* Ti_i in a-SiCN:H ([H] = 21 at.%), EF halfway between the valence and conduction band edges: DD-PBE0 on r2SCAN geometries (remark: not checked against measurements; the glass is a bond-switching model; no lower charge was tried; the guest binds to a flaw of the glass in some cells) energetically favoured charge state 0.00 e
* carbon (C) in Fd3̄m, no. 227, silicon replacing carbon at the Shockley partial of 90° character, Burgers vector 1/6⟨112⟩, line along ⟨110⟩, glide plane (111), core structure: glide set, with the double-period reconstruction, one defect per 10.1 Å of line: HSE06 on r2SCAN geometries (remark: not checked against measurements) equilibrium charge state q at the dislocation core for EF = E_VBM + Eg/2 0.00 e, ground-state charge of the defect in bulk material away from the dislocation, EF at the middle of the band gap 0.00 e, (0/-1) transition level above the bulk valence band maximum for the defect at the dislocation core 3.94 eV, (-1/-2) transition level above the bulk valence band maximum for the defect at the dislocation core 4.55 eV
* interstitial W in amorphous TiO₂, EF halfway between the valence and conduction band edges: PBEsol on r2SCAN geometries (remark: not checked against measurements; a learned potential made the glass) energetically favoured charge state 6 e
* carborundum (SiC) in F4̄3m, no. 216, substitutional B on the C site at the C core of a Lomer dislocation, Burgers vector 1/2⟨110⟩, line along ⟨110⟩, glide plane (001), core structure: 5/7 ring, one defect per 12.3 Å of line: HSE06 on r2SCAN geometries (remark: not checked against measurements; the crystal between the cell's cores is strongly sheared) equilibrium charge state q at the dislocation core for EF = E_VBM + Eg/2 0.00 e, ground-state charge of the defect in bulk material away from the dislocation, EF at the middle of the band gap -1 e, (+1/0) transition level above the bulk valence band maximum for the defect at the dislocation core 0.79 eV, (0/-1) transition level above the bulk valence band maximum for the defect at the dislocation core 1.15 eV, (+1/0) transition level above the bulk valence band maximum for the defect in bulk material 0.13 eV, (0/-1) transition level above the bulk valence band maximum for the defect in bulk material 0.67 eV
* gallium mononitride (GaN) in P6₃mc, no. 186, S substituting for N at an a-type threading edge dislocation (TED), Burgers vector 1/3⟨11-20⟩, line along [0001], glide plane (1-100), core structure: 8 ring, one defect per 10.4 Å of line: HSE06 on r2SCAN geometries (remark: not checked against measurements) equilibrium charge state q at the dislocation core for EF = E_VBM + Eg/2 1 e, ground-state charge of the defect in bulk material away from the dislocation, EF at the middle of the band gap 1 e, (+1/0) transition level above the bulk valence band maximum for the defect at the dislocation core 2.09 eV, (0/-1) transition level above the bulk valence band maximum for the defect at the dislocation core 2.14 eV
* an extra Ag atom in amorphous Zn2SiO4, Fermi level at mid-gap: r2SCAN+rVV10 on r2SCAN geometries (remark: not checked against measurements; a learned potential made the glass) energetically favoured charge state 1 e
* gallium monoarsenide (GaAs) in F4̄3m, no. 216, As-site Bi at a perfect 60° dislocation with As core, Burgers vector 1/2⟨110⟩, line along ⟨110⟩, glide plane (111), core structure: glide set, with a 5/7 ring and a single period, one defect per 16.0 Å of line: HSE06 on r2SCAN geometries (remark: not checked against measurements) equilibrium charge state q at the dislocation core for EF = E_VBM + Eg/2 0.00 e, ground-state charge of the defect in bulk material away from the dislocation, EF at the middle of the band gap 0.00 e, (+2/0) transition level above the bulk valence band maximum for the defect at the dislocation core 0.44 eV
* interstitial Ru in amorphous WO₃, EF halfway between the valence and conduction band edges: DD-PBE0 on r2SCAN geometries (remark: not checked against measurements; a learned potential made the glass) energetically favoured charge state 3 e